Computed values

PBE0-D3(BJ)//ωB97X-D3(BJ) predicts that the gas-phase dissociative electron attachment e⁻ + Ga(hfac) → Ga + hfac⁻ (hfac: hexafluoroacetylacetonato) (remark: not checked against measurements) has a thermodynamic energy threshold E_thr at 0 K of 0.57 eV.
r²SCAN-D4//ωB97X-D3(BJ) gives the gas-phase ion-pair formation e⁻ + Sn(NEtMe)4 → Sn(NEtMe)3⁻ + NEtMe⁺ (rearranged) + e⁻ (remark: not checked against measurements) a thermodynamic energy threshold E_thr at 0 K of 5.17 eV.
r²SCAN-D4//ωB97X-D3(BJ) gives the gas-phase dissociative electron attachment e⁻ + RuF(NH2) → RuF⁻ + NH2 (remark: not checked against measurements) a thermodynamic energy threshold E_thr at 0 K of 2.02 eV.
B2GP-PLYP-D3(BJ)//ωB97X-D3(BJ) gives the gas-phase dissociative ionization e⁻ + NiH(dmap) → NiH + dmap⁺ (rearranged) + 2 e⁻ (dmap: 1-dimethylamino-2-propoxo) (remark: not checked against measurements; spin-contaminated) a thermodynamic energy threshold E_thr at 0 K of 8.87 eV.